First-principles data

r2SCAN+rVV10 run on LiBiSe2 (Fd-3m, cubic) finished: mass per unit volume = 6.49 g/cc, signed distance to the hull of all other phases (positive above) = -20 meV/atom, cohesive energy Ec = 3.22 eV per atom
r2SCAN+rVV10 run on RbLi4Sb4 (Immm, orthorhombic) finished: mass per unit volume = 4.61 g/cc, signed distance to the hull of all other phases (positive above) = 103 meV/atom, cohesive energy Ec = 2.52 eV per atom, total DOS at the Fermi energy = 0.25 per eV per atom